Simulation summary

Formula; Space group; Functional; Computed band gap [eV]; expt.
beta-Ag2Te; P21/c; revPBE; 0.0; band gap 0.03 eV (p-type sample, from transport analysis assuming acoustic phonon scattering (r = 0))